[HSE06 on r2SCAN geometries] amorphous InGaZnO4 (cooled at 270 K/ps), Ga atom (bonded to 4 O at 1.84 to 1.87 Å), defect-free, quenched sample 7 (remark: such values missed their lab check; a learned potential made the glass): quadrupole coupling C_Q of ⁷¹Ga = 20.7 MHz